Calculations on NiSiP in F-43m (on the lattice of NiAlP) with PBEsol+DMFT yield a calculated band gap Eg of 0.00 eV.

Calculations on InGaS2 in I4/mcm, tetragonal with LDA yield an enthalpy of formation of -0.72 eV/atom.

With TASK, we obtain for Zn3PI3 in Pm, monoclinic (-3.6% uniaxial strain along [100]) a calculated band gap Eg of 3.35 eV.

With r²SCAN, we obtain for BaCoRhGe2 in I-4m2, tetragonal a room-temperature resistivity of 21.2 μΩ·cm.

Calculations on CdRuNiPb in F-43m, cubic with HSE yield a calculated band gap Eg of 0.00 eV.

With r2SCAN+rVV10, we obtain for MnIrBr6 in R-3 an enthalpy of formation of -0.81 eV/atom.

Calculations on BeZn4Te5 in I-4m2 with GGA-PBEsol yield an atomic volume of 26.7 Å³ per atom.

Calculations on Al5P4Sb in Imm2 with r²SCAN yield an atomic volume of 22.1 Å³ per atom.

Calculations on Nb5Ir in Cmmm, orthorhombic with HSE yield a lowest zone-center optical phonon frequency (negative if imaginary) of 132.8 1/cm.

Calculations on Ba2AuCu in R3m (-2.4% uniaxial strain along [1-100]) with PET-OMAD-S (machine-learned potential) (remark: without LO-TO splitting) yield a highest optical phonon frequency at Γ of 156 1/cm.

With r²SCAN, we obtain for Na2AgTlBr6 in R3, rhombohedral a calculated band gap Eg of 0.72 eV.

Calculations on B3AlAsSb3 in R3m, rhombohedral with GGA-PBEsol yield an atomic volume of 19.1 Å³ per atom.

Calculations on Ba2SiSe5 in Cm, monoclinic with HSE yield a conduction-band effective mass of 1.00 mₑ.

Calculations on MgHfSiO5 in Cc with r2SCAN+D3(BJ) (remark: doubtful) yield a hole effective mass (harmonic mean over directions) of 4.102 mₑ.

Calculations on Zr3TaC in Pm-3m, cubic with GGA-PBEsol yield a D(E) averaged from about 0.2 eV below to about 0.2 eV above EF of 0.926 states/eV per atom.

Calculations on W3Mo in Fm-3m, cubic with mBEEF (remark: doubtful) yield a D(E) averaged from about 0.2 eV below to about 0.2 eV above EF of 0.460 states/eV per atom.

Calculations on Rb2KInIBr3 in Pm with r²SCAN yield a conduction-band effective mass of 0.61 mₑ.

Calculations on TiTa2Mo3 in Cmm2, orthorhombic with GGA-PBEsol yield an atomic volume of 16.2 Å³ per atom.

With r2SCAN+D3(BJ), we obtain for titanite-type CaGe2O5 in C2/c, monoclinic (-3% uniaxial strain along [010]) a static εr of 11.0. When unstrained CaGe2O5 (phase not stated) is measured, the static permittivity is 10.9 (ceramic, at 10 GHz).

With HSE, we obtain for LaAu2Zn2 in I4/mmm, tetragonal (+0.5% uniaxial strain along [001]) (remark: without LO-TO splitting) a highest optical phonon frequency at Γ of 157 1/cm.

With HSE, we obtain for Na2PbGeSe4 in Cm, monoclinic (+0.75% biaxial strain in the (010) plane) (remark: without LO-TO splitting) a highest optical phonon frequency at Γ of 278 1/cm.

With DD-RSH-CAM, we obtain for CdHgZn2Te4 in Cm, monoclinic (+2% uniaxial strain along [100]) a calculated minimum direct band gap of 1.370 eV.

With GGA-PBEsol, we obtain for FeCo3Mn4 in Im-3m, cubic a D(E) averaged from about 0.2 eV below to about 0.2 eV above EF of 0.999 states/eV per atom, an electron spin polarization in an energy window around EF of 80.91 %, a polycrystalline shear modulus in the Voigt-Reuss-Hill approximation of 110.6 GPa, an aggregate Young's modulus Y (VRH) of 286.1 GPa, an elastic stiffness c11 of 319.8 GPa and an elastic stiffness c12 of 186.6 GPa.

Calculations on Sr2Lu2Cu2SeS5 in Cm, monoclinic with HSE yield a max. Γ phonon freq. (computed cell) of 297.8 1/cm and a ΔE_mix vs. Cmcm SrLuCuSe3 and Cmcm SrLuCuS3 of -1.621 meV per atom.

Calculations on Cd5Sn3Se8 in R-3m, rhombohedral with LDA yield an atomic volume of 23.4 Å³ per atom.

With HSE12s, we obtain for MgRh5 in R32 (+1.2% biaxial strain in the (0001) plane) a D(E) averaged from about 0.2 eV below to about 0.2 eV above EF of 0.942 states/eV per atom, an energy relative to the unstrained structure of 4.494 meV per atom and a mean in-plane normal stress in the tension-positive convention of 4.553 GPa.

With SCAN, we obtain for Na2Ca2SbBi in P4mm a conduction-band effective mass of 0.45 mₑ.

With PET-OMat-S (machine-learned potential), we obtain for KLaS2 in R-3m (+1.5% uniaxial strain along [1-100]) an energy relative to the unstrained structure of 1.303 meV per atom and a uniaxial stress (tension positive) of 0.958 GPa.

Calculations on Sc3CuO in Pm-3m, cubic with SevenNet-l3i5 (machine-learned potential) yield a K0 of 89 GPa.

Calculations on LaGaSeS in Pm, monoclinic with LC-ωPBE+SOC yield a calculated band gap Eg of 5.30 eV.

With LDA, we obtain for Cd2Hg2SeTe3 in R3m, rhombohedral an enthalpy of formation of -0.27 eV/atom.

Calculations on β-Ga2Se3 in Cc (+3% biaxial strain in the (010) plane) with r²SCAN yield an energy relative to the unstrained structure of 11.64 meV per atom and a mean in-plane normal stress in the tension-positive convention of 2.345 GPa.